HSE06 at r2SCAN's lattice run on 4H-SiC, B interstitial defect, 4H phase, +3 charge state, C_3v configuration finished: average distance between the defect B atom and 4 neighboring C atoms = 1.741 Å